Calculated properties

formula & symmetry & case & method & remark & result \\
\hline
amorphous In-Zn mixed oxide with a molar In-to-Zn ratio of 1:3 & - & Zn atom (neighbours O at 1.86, 1.93, 2.01 and 2.48 Å; nearest metal Zn at 2.79 Å), melt-quench model no. 7, without defects & r²SCAN ΔSCF & not checked against measurements; a learned potential made the glass & core-electron binding energy shift ΔCEBE of Zn 2p from the Zn mean in the defect-free film 0.62 eV \\
amorphous oxide with a metal composition of In:Ga:Zn = 2:1:2 & - & H atom (neighbours Ga at 1.60 Å (which has 3 O), In at 2.17 Å (4 O); nearest O at 2.74 and 2.76 Å) at an O vacancy holding two H (charge +2; as one H on metal and a hydroxyl; the missing O was bonded to 1 In, 1 Ga and 1 Zn; nearest metals Ga at 1.7 Å, In at 2.3 Å, Zn at 2.4 Å, In at 3.3 Å and Zn at 3.4 Å) & DFT (r2SCAN) & such values missed their lab check, which had only other elements; a learned potential made the glass & ²H quadrupole coupling C_Q (eQV_zz/h) 0.075 MHz; asymmetry parameter η of the electric field gradient tensor 0.12 \\
C dopant at the coincidence-site-lattice interface between Mo(110) and two stacked graphene sheets & - & a single solute atom per 1.12 nm², 16:22 in-plane cell ratio, misoriented by 6.2°, graphene strained -0.1%/-2.6% & RPBE+D4 & the same calculation in r2SCAN missed its lab check; an idealized interface, with no sites tried inside the graphene; its dispersion energy is unsure; its electronic state is unsure & ΔW$_{sep}$ per solute atom (Rice-Wang), solute on the Mo fracture surface, negative for embrittlement 0.00 eV \\
PtCoO$_2$ & R$\bar{3}$m & (0001)-oriented surface, delafossite structure, 17.8 Å slab, relaxed in the 1×1 cell, cut between atomic planes 2.00 Å apart, with O outermost on one side and Pt on the other, on the side cut with O outermost, for the Co atom 0.88 Å below the outermost atom & DFT (r2SCAN) & r2SCAN probably overstates the clean faces' magnetism & out-of-plane displacement Δz from the bulk site (positive outward) 0.04 Å; in-plane displacement from the bulk position 0.01 Å; Bader charge 1.52 e; closest Co-O contact 1.853 Å; local magnetic moment 0.24 μ_B \\
InP & F$\bar{4}$3m & cleavage on the (111) plane, cleavage between adjacent In and P planes spaced 2.56 Å apart & DFT (r2SCAN) & on a k-mesh that may miss the band edges & theoretical E$_g$ with the two halves rigidly pulled apart by 1.4 Å 0.00 eV; theoretical E$_g$ with the two halves rigidly pulled apart by 1.9 Å 0.00 eV; theoretical E$_g$ with the two halves rigidly pulled apart by 2.6 Å 0.00 eV; theoretical E$_g$ with the two halves rigidly pulled apart by 3.6 Å 0.00 eV \\
SiC & P63mc & P on Si's site at the C core of the basal 90° Shockley partial, 4H polytype, Burgers vector 1/3⟨1-100⟩, line along ⟨11-20⟩, glide plane (0001), core structure: glide set, with the single-period reconstruction, one defect per 12.3 Å of line & HSE06 on r²SCAN geometries & the same calculation in r2SCAN missed its lab check in Si; the clean core has a lower form, which was corrected for & defect–dislocation interaction energy, attraction counted as positive, Fermi energy 0.51 eV above the valence band edge 0.32 eV; defect–dislocation interaction energy, attraction counted as positive, Fermi energy 2.61 eV above the valence band edge 0.76 eV \\
polar Pca2₁ HfO$_2$ with anion-site C at 3.12% and charge-compensating O vacancies at 3.12% of the O sites & - & at zero stress, Hf$_{32}$C$_2$O$_{60}$ supercell without domain walls, tensor axes: 1 long axis, 3 along P (P = 0 in fluorite) & hybrid DFT (HSE06) & not checked against measurements & stress-form piezoelectric constant (e33) -1.14 C/m²; stress-form piezoelectric constant (e31) -1.60 C/m²; stress-form piezoelectric constant (e32) -1.05 C/m²; stress-form piezoelectric constant (e15) -0.11 C/m²; stress-form piezoelectric constant (e24) 0.63 C/m² \\
cubic BN & - & Mn$_\text{B}$ center, charge +1, spin 1/2, about D2d symmetry, nucleus: B with 4 N at 1.54 to 1.57 Å, 2.62 Å from the atom with the most spin, mean of 8 alike & r²SCAN on HSE06 geometries & in a test radical the isotropic part was over 25% off the all-electron value & isotropic component of the boron-11 hyperfine interaction 3.64 MHz; dipolar hyperfine coupling T of ¹¹B (A∥ = a$_{iso}$ + 2T) 1.50 MHz \\